compound, symmetry, case, theory, result
Ti3PtS8, R-3m, +4.5% equibiaxial strain in (0001), evGW@r²SCAN, computed direct band gap 1.655 eV
Mg3IrO6, R-3, -, revTPSS, average volume per atom 11 Å³/atom